At the DFT-r2SCAN level, O8Ti3W [No. 12] shows a lattice constant a of 9.319 Å, a lattice constant b of 5.948 Å, a lattice constant c of 4.654 Å, a density of 5.863 g/cm³, a mean distance to the nearest neighbour of 1.970 Å and a β of the conventional cell of 90.82 °.
According to DFT-PBEsol, O6Si2Ti [No. 21] ([100] axis strained uniaxially by -1%) has a lattice constant a of 5.102 Å, a lattice constant b of 9.443 Å, a lattice constant c of 5.852 Å, a density of 2.356 g/cm³, a mean distance to the nearest neighbour of 1.641 Å and a shortest distance from Si to its first shell of neighbours of 1.616 Å.
At the DFT-PBE level, Gd3LaO6 [No. 156] shows a lattice constant a of 3.795 Å, a lattice constant c of 12.03 Å, a density of 7.821 g/cm³ and a mean distance to the nearest neighbour of 2.352 Å.
At the DFT-PBEsol level, GeNiSiTi [No. 6] shows a lattice constant a of 5.944 Å, a lattice constant b of 2.892 Å, a lattice constant c of 6.495 Å, a density of 6.168 g/cm³, a mean distance to the nearest neighbour of 2.413 Å and a β of the conventional cell of 91.45 °.
At the PBE+D3(BJ) level, In3GaSe3S [P3m1] shows a lattice constant a of 3.926 Å, a lattice constant c of 16.33 Å, a density of 5.205 g/cm³, a mean distance to the nearest neighbour of 2.585 Å, a shortest distance from Ga to its first shell of neighbours of 2.525 Å and a longest distance from Ga to its first shell of neighbours of 2.624 Å.
At the DFT-PBE level, TiMo6Al [Pm-3] (-3% uniaxial strain along [111]) shows a lattice constant a of 4.991 Å, a density of 8.696 g/cm³, a mean distance to the nearest neighbour of 2.561 Å, a shortest distance from Al to its first shell of neighbours of 2.762 Å, a longest distance from Al to its first shell of neighbours of 2.819 Å and a mean transverse strain of 1.094 %.
According to DFT-PBEsol, GeN2OSi [No. 4] (biaxially strained by +1.5% in the (010) plane) has a lattice constant a of 5.453 Å, a lattice constant b of 4.969 Å, a lattice constant c of 5.469 Å, a density of 3.632 g/cm³, a mean distance to the nearest neighbour of 1.704 Å and a shortest distance from Si to its first shell of neighbours of 1.640 Å.
At the DFT-PBEsol level, PdTe2 [P-3m1] (at 3 GPa) shows a lattice constant a of 3.997 Å, a lattice constant c of 4.980 Å, a density of 8.714 g/cm³, a mean distance to the nearest neighbour of 2.679 Å, a shortest distance from Pd to its first shell of neighbours of 2.679 Å and a longest distance from Pd to its first shell of neighbours of 2.679 Å. In the lab, PdTe2 (Cd(OH)2 (C6) type, P-3m1) at ambient pressure shows a density of 8.3 g/cm³ (single crystal, X-ray density). In the lab, PdTe2 (Cd(OH)2 type, P-3m1) at ambient pressure shows a = 4.037, c = 5.126 Å (293 K, X-ray powder diffraction).
According to DFT-PBEsol, TaWTi2N4 [P3m1] (+0.8% uniaxial strain along [0001]) has a lattice constant a of 2.872 Å, a lattice constant c of 22.32 Å, a density of 10.76 g/cm³, a mean distance to the nearest neighbour of 2.157 Å, a shortest distance from Ta to its first shell of neighbours of 2.201 Å and a longest distance from Ta to its first shell of neighbours of 2.226 Å.
According to DFT-PBEsol, N5Sc3Y2 [No. 166] ([0001] axis strained uniaxially by -2%) has a lattice constant a of 3.289 Å, a lattice constant c of 39.28 Å, a density of 5.180 g/cm³, a mean distance to the nearest neighbour of 2.289 Å, a shortest distance from N to its first shell of neighbours of 2.269 Å and a longest distance from N to its first shell of neighbours of 2.362 Å.
According to DFT-r2SCAN, cubic O3Re has a lattice constant a of 3.765 Å, a density of 7.284 g/cm³ and a mean distance to the nearest neighbour of 1.883 Å. In the lab, it shows a = 3.73 Å (O3Re type) and a density of 7.4 g/cm³.
At the DFT-PBE level, μ-phase Fe6Ta7 (magnetic ordering: ferromagnetic) shows a lattice constant a of 4.939 Å, a lattice constant c of 27.08 Å, a density of 13.95 g/cm³ and a mean distance to the nearest neighbour of 2.575 Å.